{"compound": "w-AlN", "system": "point defect Cd_Al, net charge -1 e", "method": "r2SCAN", "on-site IFC of Cd (softest axis) [eV/Å²]": 13.9, "intermediate principal value of the onsite force-constant tensor Φ_ii of the cadmium atom [eV/Å²]": 14.2, "on-site spring constant k_max of cadmium in the direction of greatest stiffness [eV/Å²]": 14.2}